{"formula": "ScTiRh", "sg": "P4/nmm, No. 129", "xc": "r²SCAN+SOC", "formation enthalpy [eV/atom]": -0.65}
{"formula": "Ag2HgI4", "sg": "I-42m", "xc": "rVV10", "formation enthalpy [eV/atom]": -0.51}
{"formula": "Cd2HgZn2S5", "sg": "R3m, No. 160", "xc": "optB86b-vdW", "remark": "doubtful: it includes the strain energy of another functional's geometry", "formation enthalpy [eV/atom]": -0.65}
{"formula": "Ga2Al2Te5Se", "sg": "Cm, No. 8", "xc": "LDA", "remark": "doubtful: it includes the strain energy of another functional's geometry", "formation enthalpy [eV/atom]": -0.37}